Compound	System	Functional	Remark	⁶⁷Zn quadrupole coupling constant (C_Q) [MHz]	Electric-field-gradient (EFG) asymmetry η
low-density amorphous structure of InGaZnO4 at 5.24 grams per cubic centimetre	Zn atom (bonded to 4 O; 2.47 Å from the defect) at interstitial H (charge -1; as a hydroxyl; nearest metals Zn at 2.5 Å, In at 2.7 Å, In at 2.7 Å, Zn at 3.1 Å and In at 3.3 Å)	r2SCAN meta-GGA	such values missed their lab check; a learned potential made the glass; it may ionize in a larger cell; metals trap two of the electrons, and in HSE06 such forms are almost never as stable as charge +1; includes a lasting rearrangement of the glass	16.1	0.66